* intermetallic Ca2Pt3Sn (#166): PBEsol D(E) averaged from about 0.4 eV below to about 0.4 eV above E_F 0.446 states/eV per atom
* intermetallic Y2Pt3AuAl4 (#115), neutral Au interstitial (Au_i), 30-atom cell: HISS D(E) averaged from about 0.4 eV below to about 0.4 eV above E_F 0.385 states/eV per atom
* Zr3SSe4Te (P3m1), neutral Te-on-Se antisite (site 3 of 4), 36-atom cell: HSE06+D3(BJ) D(E) averaged from about 0.4 eV below to about 0.4 eV above E_F 0.106 states/eV per atom
* GaAl3N3Sb, neutral missing Sb atom (VSb) in a sheet, 32-atom cell: r2SCAN (remark: doubtful) D(E) averaged from about 0.4 eV below to about 0.4 eV above E_F 0.143 states/eV per atom
* Ba2YHfO6 (Fm-3m): r2SCAN+rVV10 D(E) averaged from about 0.4 eV below to about 0.4 eV above E_F 0.807 states/eV per atom
* ScHf2Zr3N6 (C2/m): SOGGA D(E) averaged from about 0.4 eV below to about 0.4 eV above E_F 0.282 states/eV per atom
* intermetallic Ca2AgCu3Sn4 (#115), neutral Cu on the Sn site (CuSn) (site 1 of 3), 30-atom cell: HSE06 D(E) averaged from about 0.4 eV below to about 0.4 eV above E_F 0.346 states/eV per atom
* intermetallic V4Pt5Pd (#123), Ir atom occupying a Pt lattice site (Ir_Pt) (site 3 of 3), 20% Ir: PBEsol D(E) averaged from about 0.4 eV below to about 0.4 eV above E_F 0.847 states/eV per atom